| crystal | system | functional | remark | electronic reaction energy [eV] | reaction free energy with each gas at 1 bar (200 °C) [eV] | reaction free energy with each gas at 1 bar (300 °C) [eV] | reaction free energy with each gas at 1 bar (400 °C) [eV] |
|---|---|---|---|---|---|---|---|
| reaction Ir(hfac)(CO)2(g) + 3/4 AlH3(N(CH3)3)(g) → Ir(s) + 3/4 AlH2(hfac)(g) + 1/2 CF3CHO(g) + 3/4 N(CH3)3(g) + 1/8 C2H4(g) + 2 CO(g) | hfac: hexafluoroacetylacetonate | rev-vdW-DF2 | this method missed its lab check, putting depositions too far uphill | 0.63 | -1.27 | -1.64 | -2.00 |
| reaction Ni(Me-amd)2(g) + 11 AlH(CH3)2(g) → NiAl3(s) + 2 Al(Me-amd)(CH3)2(g) + 6 Al(CH3)3(g) + 11/2 H2(g) | Me-amd: N,N'-dimethylacetamidinate | RPBE//rev-vdW-DF2 | this method missed its lab check, putting depositions too far uphill | -9.75 | -9.10 | -9.04 | -8.97 |